- Au3Sc2Sb3 (Imm2, no. 44): r2SCAN bulk modulus 84 GPa
- V3AlKO8 (Cm, no. 8): r²SCAN+U bulk modulus 160 GPa